DFT results

| crystal | case | method | remark | result |
|---|---|---|---|---|
| Be-doped, O-deficient tetragonal ZrO2 (P42/nmc) with Be on 3.12% of cation sites and compensating vacancies on 1.56% of O sites | in-plane cell vectors of the polar phase's (111) plane scaled by 0% biaxial strain, own orientation of lowest energy, one special quasi-random Zr31BeO63 cell | r2SCAN+rVV10 | - | mean Born effective charge on Be atoms 2.04 e; mean Born effective charge on Zr atoms 5.39 e; mean Born effective charge on O atoms -2.68 e |
| monoclinic P21/c Hf0.5Zr0.5O2 with 3.12% cation-site Be doping and 1.56% of O sites vacant for charge compensation | in-plane cell vectors of the polar phase's (111) plane scaled by 0% biaxial strain, own orientation of lowest energy, one special quasi-random Zr16Hf15BeO63 cell | r2SCAN+rVV10 | the monoclinic phase is strongly distorted | mean Born effective charge on Be atoms 2.00 e; mean Born effective charge on Hf atoms 5.23 e; mean Born effective charge on Zr atoms 5.28 e; mean Born effective charge on O atoms -2.62 e |
| Be-doped polar orthorhombic ZrO2 (Pca2₁) with Be on 3.12% of cation sites and charge-compensating vacancies on 1.56% of O sites | fully relaxed Zr31BeO63 supercell, one special quasi-random structure | r2SCAN+rVV10 | - | mean Born effective charge on Be atoms 1.99 e; mean Born effective charge on Zr atoms 5.36 e; mean Born effective charge on O atoms -2.67 e |